DFT results

Compound	Symmetry	Case	Functional	Migration barrier for Ni by vacancies along the easiest path, by a learned potential [eV]
cubic ScHf$_3$Ni$_{12}$	Im$\bar{3}$m	ion: Ni, by: vacancy, directions: 1	a learned potential (on structures that it relaxed and DFT didn't)	1.10